Simulation summary

amorphous oxide with a metal composition of In:Ga:Zn = 1:3:2, O atom (neighbours Ga at 1.79 Å (which has 4 O), Ga at 1.83 Å (3 O), Zn at 2.46 Å (5 O); 3.4 Å from the defect) at an O vacancy (charge +1; the missing O was bonded to 2 Ga and 1 Zn; nearest metals Ga at 1.8 Å, Ga at 1.9 Å, Zn at 2.7 Å, Ga at 3.5 Å and Zn at 3.6 Å) by r2SCAN (remark: a learned potential made the glass; this form is never the stable one in HSE06) → net s spin on the atom (in its PAW sphere) 0.002 electrons, net p spin on the atom (in its PAW sphere) 0.061 electrons
gas-phase dissociation GeEt2Cl2 → GeEtCl2 + C2H5 by PBE0-D3(BJ)//ωB97X-D3(BJ) (remark: not checked against measurements) → bond dissociation energy at 0 K 3.09 eV
fcc Al Σ3 (110)/(114) [1$\bar{1}$0] asymmetric tilt grain boundary by r2SCAN → radius of the largest interstitial hole, to the nearest nucleus 2.13 Å
clean Ag(111) surface, recoil ejection of Ag from the surface, kick along the outward normal to the Ag atom, which has 9 Ag-Ag bonds to the surface and is outermost, 0.86 nm² cell at 0 K by r2SCAN molecular dynamics (remark: not checked against measurements) → outward kinetic energy left to the Ag once it has escaped (estimated after a recoil of 3.86 eV) 0.18 eV, outward kinetic energy left to the Ag once it has escaped (estimated after a recoil of 5.154 eV) 1.51 eV
product complex of the gas-phase reaction RuCp2 + Si(OH)(NH2)3 → Ru(OSi(NH2)3)Cp + CpH, singlet; second reactant: a molecular model of a silanol on nitride; surface modeled: silicon nitride by ωB97X-D3(BJ) → entropy at 298 K and 1 bar relative to the separated reactants -181.7 J/(mol K), Ru-N distance (additional bond between the two reactants) 2.15 Å, Ru-N Mayer bond order (additional bond between the two reactants) 0.48, total Hirshfeld charge on the first reactant's atoms 0.20 e
CsCl-type YAl, crystal structure from r2SCAN by r2SCAN with spin–orbit coupling → ballistic conductance per area (across the (001) plane) 0.322 ×10¹⁵ S/m², ballistic conductance per area (across the (110) plane) 0.330 ×10¹⁵ S/m², ballistic conductance per area (across the (111) plane) 0.327 ×10¹⁵ S/m²
a-InGaZnO$_{4}$ at a low density of 5.53 g/cm³, O atom (bonded to 2 In and 1 Ga at 1.89 to 2.16 Å), quenched sample no. 7, free of defects by HSE06 on r2SCAN geometries (remark: such values missed their lab check; a learned potential made the glass) → quadrupole coupling C_Q of ¹⁷O 5.73 MHz
thermal ALD of Ni2Si on Ni-terminated δ-Ni2Si(100) (axes b < a < c) from NiCl2, then SiH4, doses: 10 Pa for 2 s then 100 Pa for 10 s, with 5 s purges by a mean-field microkinetic model on rev-vdW-DF2 (worse than guessing on published processes) (remark: this model missed its lab check; growth from the precursor alone may be false; some by-products' volatility is assumed; saturation is unsure, as dense layers rebuild the surface; by-products leave only because the model's crowding weakens their binding; self-limited growth, off the film's composition; the amount may depend on the film's assumed reach; growth may be false, as a reactant would probably just condense) → net Ni growth per cycle (100 °C) 16 atoms/nm², net Si growth per cycle (100 °C) 31 atoms/nm²
Si–N bond-breaking reaction between HF$_{2}$⁻ and a cluster mimicking silicon nitride (SiF$_{3}$-N(SiH$_{3}$)$_{2}$) under aqueous conditions, associative pathway, 3 additional explicit waters, etchant concentration 1 mol/L by PBE0-D3(BJ)/SMD//B3LYP-D4 (remark: this method missed its lab check; ωB97M-V's Si-N barriers are far below those from measured etch rates) → Gibbs energy barrier at 25 °C (largest rise from the reactants or any minimum reached first) 35.6 kJ/mol, log10 of the Eyring rate per bond in s⁻¹ (25 °C, 1 mol/L of etchant) 6.6
shorted metal-ferroelectric-metal structure of Pca2_1 Hf$_{0.5}$Zr$_{0.5}$O$_{2}$(001) with W(110) as top and bottom electrodes, 8 cation planes thick, ordered alloy, bcc W strained to fit the film, abrupt single-domain model, polarization counted from cubic fluorite, with Ti in place of all the outermost cations at its top interface, polarized away from the top interface, planes counted from the interface that the polarization points away from by r2SCAN+rVV10 (remark: not checked against measurements) → density of states at the Fermi level in cation plane 1 0.29 per eV per cation, density of states at the Fermi level in cation plane 2 0.0079 per eV per cation, density of states at the Fermi level in cation plane 3 0.00040 per eV per cation, density of states at the Fermi level in cation plane 4 2.7e-05 per eV per cation, density of states at the Fermi level in cation plane 5 4.7e-05 per eV per cation, density of states at the Fermi level in cation plane 6 0.00057 per eV per cation
a free-standing (111) film of 2 cation layers cut from polar orthorhombic (Pca21) HfO2, polar axis c, bare by r2SCAN on r2SCAN+rVV10 geometries (remark: not checked against measurements) → energy of the crystal that it was cut from relative to the bulk monoclinic (P21/c) phase 61.7 meV per cation, vacuum level at the polarization's positive face minus that at its negative face -0.83 eV
reaction MoO2(acac)2* → MoO2(CH3C(O)CC(CH3)O)(acac)* + H* on Mo(110), acac: acetylacetonate by harmonic transition-state theory on RPBE//rev-vdW-DF2 (remark: close to its periodic image, so may depend on the cell's size) → log10 of the backward rate constant in s⁻¹ (300 °C, per site at unit coverages) 7.9
polar orthorhombic (Pca21) ZrO2 with Ga on 6.25% of the cation sites, Sc on 6.25% of the cation sites and compensating vacancies on 3.12% of the O sites, stress-free, one quasi-random Zr28Ga2Sc2O62 cell, single domain, axis 1 the long one and 3 along the polarization as counted from fluorite by r2SCAN+rVV10 (remark: not checked against measurements; the polar phase is strongly distorted) → piezoelectric constant e31 -1.52 C/m², piezoelectric constant e32 -2.75 C/m², piezoelectric constant e15 -0.13 C/m², piezoelectric constant e24 0.96 C/m²
anatase cell of 16 TiO$_{2}$ units with Mg occupying 1 of the Ti sites and 1 of the interstitial sites, lowest arrangement found, stress-free, space group Pmm2, the ideal anatase cell's axes a ≤ b, single domain at 0 K and fixed strain by r2SCAN+rVV10 with PBEsol's Born charges and ε∞ (remark: this method missed its lab check; the cell is polar, so this may be a frozen ferroelectric's response) → permittivity between fields of ±1 MV/cm (along a) 74.4, polarization induced by 1 MV/cm (along a) 6.50 μC/cm², energy density stored at 1 MV/cm (along a) 3.05 J/cm³
alpha-alumina, N-on-O substitution adjacent to a vacancy on the Al sublattice, charge -1, spin 1/2, about C1 symmetry, nucleus: Al with 5 O at 1.82 to 2.02 Å and 1 N at 2.00 Å, 2.0 Å from the atom with the most spin by DD-PBE0 on HSE06 geometries (remark: the isotropic part lacks core polarization) → isotropic ²⁷Al hyperfine coupling a -22.8 MHz, axial ²⁷Al hyperfine coupling b (A∥ = a + 2b) 1.40 MHz
Si$_{0.5}$Ge$_{0.5}$(100)-2×1 with one F saturating the dangling bond of each dimer atom, etch step (*Ge)(*GeF)(*Si)SiF + F2(g) → (*Ge)(*GeF)SiF2 + *SiF (F2 breaking the Si-Si back bond), target Si bound before the step to F at 1.59 Å, another Si at 2.35 Å and two Ge neighbours at 2.39 and 2.47 Å, 2.35 Å bond severed, in-plane cell area 1.22 nm² by rev-vdW-DF2//r2SCAN+rVV10 (remark: not checked against measurements; one random arrangement of the alloy) → reaction energy (from the separated reactants to the product) -6.94 eV
amorphous In-Zn oxide (In:Zn = 1:2), O atom (neighbours In at 2.06 Å (which has 3 O), In at 2.19 Å (6 O), In at 2.20 Å (6 O); 1.71 Å from the defect) at an O vacancy holding two H (charge 0; as two H on metals; the missing O was bonded to 4 In; nearest metals In at 2.3 Å, In at 2.6 Å, In at 2.6 Å, In at 2.8 Å and Zn at 3.0 Å) by r2SCAN (remark: not checked against measurements; a learned potential made the glass; with the core hole its sign may differ) → initial-state O 1s binding-energy shift (relative to its element's mean in the defect-free film) -0.31 eV, initial-state O 1s binding-energy shift (relative to the same atom without the defect) -0.65 eV
a-TiO$_{2}$ (4.1 OH/nm²) after the reaction O-H* + Ru(tmm)(CO)$_{3}$ → O-Ru(CO)$_{3}$(tmm·H)*, H2 adsorbed, 1.46 nm² supercell by optB88-vdW//r2SCAN+rVV10 (remark: not checked against measurements; one patch of a glass that a learned potential made) → molecular adsorption energy (negative if bound) -0.10 eV
gas-phase dissociative electron attachment e⁻ + SiCpMe → SiCp⁻ (rearranged) + CH3 by r2SCAN-D4//ωB97X-D3(BJ) (remark: not checked against measurements; a ground state's spin is unsure) → thermochemical threshold energy at 0 K 2.08 eV
gas-phase dissociation GeMe(NMe2)⁺ → Ge(NMe2) + CH3⁺ by ωB97M-V//ωB97X-D3(BJ) (remark: not checked against measurements) → dissociation energy at 0 K 4.60 eV
polar orthorhombic HfO$_{2}$ (space group Pca2_1) with 6.25% of the cations replaced by Si and 6.25% by Ce, unstressed, one Hf$_{28}$Si$_{2}$Ce$_{2}$O$_{64}$ special quasi-random structure, single-domain, long axis labelled 1, positive 3 along the polarization relative to the fluorite parent phase by LDA (remark: not checked against measurements) → piezoelectric constant e33 -1.87 C/m², piezoelectric constant e31 -1.24 C/m², piezoelectric constant e32 -1.69 C/m², piezoelectric constant e15 -0.09 C/m², piezoelectric constant e24 0.91 C/m²
C54-titanium disilicide, P-on-Ti substitution by r2SCAN (remark: not checked against measurements) → lowest principal value of the elastic dipole (positive if it expands the crystal) -4.9 eV, middle principal value of the elastic dipole (positive if it expands the crystal) 6.7 eV, highest principal value of the elastic dipole (positive if it expands the crystal) 11.0 eV
the aqueous cleavage of the B-O bond of B(OH)2-OB(OH)2 (a cluster model of B2O3) by HF, 3 further explicit waters, etchant at 1 mol/L, an alternative to the lowest path found, associative path by ωB97M-V/SMD//B3LYP-D4 (remark: this method missed its lab check) → Gibbs energy barrier at 25 °C (largest rise from the reactants or any minimum reached first) 56.3 kJ/mol
SiH$_{2}$I$_{2}$ on Si-terminated HfSi(210) (b < c < a setting) by rev-vdW-DF2 (remark: some starts fell apart, so it may be short-lived) → zero-point energy change on adsorption -0.03 eV, net Bader charge on the adsorbate -0.82 e, work function change on adsorption (one adsorbate per 1.07 nm²) 0.37 eV, highest harmonic wavenumber of the adsorbate 1395 cm-1